Computed values

Ni2Ir (Cm) by r²SCAN -> distance between the nearest nickel and iridium atoms 2.51 angstrom, nearest-neighbour spacing d(Ni–Ni) 2.52 angstrom
monoclinic Ca$_3$CuZn$_3$ (C2/m) by r²SCAN -> distance between the nearest copper and zinc atoms 2.50 angstrom, nearest-neighbour spacing d(Zn–Zn) 2.55 angstrom, distance between the nearest calcium and zinc atoms 3.04 angstrom
orthorhombic CsYbAlSe$_3$ (Cmcm) by r2SCAN+rVV10 -> distance between the nearest aluminum and selenium atoms 2.35 angstrom, distance between the nearest ytterbium and selenium atoms 2.88 angstrom, distance between the nearest cesium and selenium atoms 3.63 angstrom
hexagonal Hf$_5$Sn$_3$N (P6$_3$/mcm) by r²SCAN -> distance between the nearest hafnium and nitrogen atoms 2.34 angstrom, nearest-neighbour spacing d(Hf–Hf) 2.85 angstrom, distance between the nearest hafnium and tin atoms 2.91 angstrom
cubic BaAg$_4$F$_{12}$ (Im-3m) by r²SCAN -> distance between the nearest silver and fluorine atoms 2.11 angstrom, distance between the nearest barium and fluorine atoms 2.81 angstrom
hexagonal BaCu(CO$_3$)F$_2$ (P6$_3$/m) by r²SCAN -> distance between the nearest carbon and oxygen atoms 1.28 angstrom, distance between the nearest copper and fluorine atoms 1.89 angstrom, distance between the nearest barium and fluorine atoms 2.88 angstrom
Gd4Co3Ga16 (P4/mmm) by r²SCAN -> distance between the nearest cobalt and gallium atoms 2.38 angstrom, nearest-neighbour spacing d(Ga–Ga) 2.52 angstrom, distance between the nearest gadolinium and gallium atoms 2.99 angstrom
monoclinic KAg(NO$_3$)$_2$ (P2$_1$/c) by r²SCAN -> distance between the nearest nitrogen and oxygen atoms 1.24 angstrom, distance between the nearest silver and oxygen atoms 2.36 angstrom, distance between the nearest potassium and oxygen atoms 2.78 angstrom
orthorhombic Mo$_2$CoNi (Pmm2) by r²SCAN -> distance between the nearest molybdenum and nickel atoms 2.59 angstrom, distance between the nearest molybdenum and cobalt atoms 2.60 angstrom
rhombohedral Rb$_2$SrNb$_6$Cl$_{18}$ (R-3) by r2SCAN+rVV10 -> distance between the nearest niobium and chlorine atoms 2.46 angstrom, distance between the nearest strontium and chlorine atoms 2.88 angstrom, distance between the nearest rubidium and chlorine atoms 3.33 angstrom
orthorhombic Ca$_4$AgAu$_3$ (Pmm2) by r²SCAN -> distance between the nearest silver and gold atoms 2.86 angstrom, nearest-neighbour spacing d(Au–Au) 2.91 angstrom, distance between the nearest calcium and gold atoms 3.06 angstrom
RbRa4F10 (I4/mmm) by r²SCAN -> distance between the nearest radium and fluorine atoms 2.67 angstrom, distance between the nearest rubidium and fluorine atoms 2.88 angstrom
Mn2Al (I4/mmm) by r²SCAN -> nearest-neighbour spacing d(Mn–Mn) 2.63 angstrom, distance between the nearest manganese and aluminum atoms 2.64 angstrom
monoclinic C$_{13}$H$_{18}$N$_2$O$_3$ (P2$_1$) by r2SCAN+rVV10 -> distance between the nearest carbon and hydrogen atoms 1.08 angstrom, distance between the nearest carbon and nitrogen atoms 1.29 angstrom, distance between the nearest carbon and oxygen atoms 1.35 angstrom, nearest-neighbour spacing d(N–N) 1.36 angstrom, nearest-neighbour spacing d(C–C) 1.38 angstrom
tetragonal Cs$_2$RbPa$_2$O$_7$ (I4/mmm) by r²SCAN -> distance between the nearest protactinium and oxygen atoms 2.01 angstrom, distance between the nearest rubidium and oxygen atoms 3.09 angstrom, distance between the nearest cesium and oxygen atoms 3.14 angstrom
CrPt9Ga2 (P4/mmm) by r²SCAN -> distance between the nearest chromium and platinum atoms 2.75 angstrom, distance between the nearest platinum and gallium atoms 2.75 angstrom, nearest-neighbour spacing d(Pt–Pt) 2.75 angstrom
tetragonal Li$_2$MgTiO$_4$ (I-4m2) by r²SCAN -> distance between the nearest titanium and oxygen atoms 1.91 angstrom, distance between the nearest lithium and oxygen atoms 2.02 angstrom, distance between the nearest magnesium and oxygen atoms 2.03 angstrom
orthorhombic BaSrPdAu (Amm2) by r²SCAN -> distance between the nearest palladium and gold atoms 2.91 angstrom, distance between the nearest strontium and gold atoms 3.26 angstrom, distance between the nearest barium and palladium atoms 3.33 angstrom
rhombohedral ZnAuF$_6$ (R-3) by r²SCAN -> distance between the nearest zinc and fluorine atoms 2.01 angstrom, distance between the nearest gold and fluorine atoms 2.02 angstrom
orthorhombic Mg$_5$Ga$_2$ (Ibam) by r²SCAN -> distance between the nearest magnesium and gallium atoms 2.76 angstrom
monoclinic FePt$_8$Zn$_2$ (C2/m) by r²SCAN -> distance between the nearest platinum and zinc atoms 2.65 angstrom, distance between the nearest iron and platinum atoms 2.68 angstrom
Rb3PaU2S6 (C2/m) by r2SCAN+rVV10 -> distance between the nearest protactinium and sulfur atoms 2.78 angstrom, distance between the nearest uranium and sulfur atoms 2.83 angstrom, distance between the nearest rubidium and sulfur atoms 3.28 angstrom
tetragonal BaScSn (P4/nmm) by r²SCAN -> distance between the nearest scandium and tin atoms 3.05 angstrom, distance between the nearest barium and tin atoms 3.63 angstrom
tetragonal La$_4$Mg$_3$Ni (P4/mmm) by r²SCAN -> distance between the nearest lanthanum and nickel atoms 3.10 angstrom, distance between the nearest lanthanum and magnesium atoms 3.42 angstrom